{"compound": "Pt₃GeSi₅", "space_group": "Imm2", "method": "r2SCAN meta-GGA", "net moment [μB/atom]": 0.00}
{"compound": "YTiNbO₆", "space_group": "P2₁/m", "method": "r2SCAN meta-GGA", "net moment [μB/atom]": 0.00}
{"compound": "AgTeS", "space_group": "P2₁3", "method": "GGA-PBEsol", "net moment [μB/atom]": 0.00}
{"compound": "Pa2Zn", "space_group": "I4/mcm", "method": "GGA-PBE", "net moment [μB/atom]": 0.00}